Simulation summary

formula & system & method & remark & O K-edge XAS onset shift vs. the same atom in the defect-free structure [eV] & O K-edge absorption centroid shift relative to the same atom without the defect [eV] \\
\hline
amorphous In-Ga-O with In:Ga = 1:1 & O atom (neighbours Ga at 1.89 Å (which has 4 O), In at 2.08 Å (4 O), In at 2.18 Å (5 O); 2.12 Å from the defect) at an O vacancy (charge +2; the missing O was bonded to 2 In and 1 Ga; nearest metals In at 2.2 Å, In at 2.4 Å, Ga at 2.8 Å, Ga at 3.1 Å and Ga at 3.4 Å) & r²SCAN with a full core hole & such values missed their lab check; a learned potential made the glass; includes a lasting rearrangement of the glass & -0.31 & 0.19 \\
amorphous InGaZnO4 & O atom (of a hydroxyl; neighbours Zn at 2.00 Å (which has 4 O), Zn at 2.03 Å (4 O), Zn at 2.04 Å (4 O); H at 0.978 Å; 0.98 Å from the defect) at interstitial H (charge +1; as a hydroxyl; nearest metals Zn at 2.3 Å, Zn at 2.6 Å, Zn at 2.6 Å, Zn at 2.7 Å and Ga at 2.8 Å) & r²SCAN with a full core hole & such values missed their lab check; a learned potential made the glass & 1.95 & 0.90 \\
amorphous In-Zn-O with In:Zn = 1:3 & O atom (of a hydroxyl; neighbours Zn at 2.05 Å (which has 4 O), Zn at 2.06 Å (4 O), Zn at 2.08 Å (5 O); H at 0.985 Å; 0.98 Å from the defect) at interstitial H (charge +1; as a hydroxyl; nearest metals Zn at 2.5 Å, Zn at 2.5 Å, Zn at 2.6 Å, Zn at 2.6 Å and Zn at 2.6 Å) & LAK with a full core hole on r²SCAN geometries & such values missed their lab check; a learned potential made the glass; includes a lasting rearrangement of the glass & 1.66 & 1.04 \\
amorphous In2O3 (a-In2O3) & O atom (neighbours In at 2.04 Å (which has 5 O), In at 2.12 Å (6 O), In at 2.13 Å (5 O); 2.6 Å from the defect) at an O vacancy (charge +2; the missing O was bonded to 4 In; nearest metals In at 2.3 Å, In at 2.5 Å, In at 2.5 Å, In at 2.6 Å and In at 3.1 Å) & r²SCAN with a full core hole & such values missed their lab check; a learned potential made the glass & -0.37 & -0.19 \\
amorphous In-Ga-Zn-O (In:Ga:Zn = 5:1:6) & O atom (of a hydroxyl; neighbours Ga at 2.05 Å (which has 5 O), Zn at 2.12 Å (5 O), In at 2.22 Å (5 O); H at 0.984 Å; 0.98 Å from the defect) at interstitial H (charge +1; as a hydroxyl; nearest metals Zn at 2.6 Å, Ga at 2.7 Å, Zn at 2.8 Å, Zn at 2.8 Å and In at 2.9 Å) & r²SCAN with a full core hole & such values missed their lab check; a learned potential made the glass & 2.51 & 0.92 \\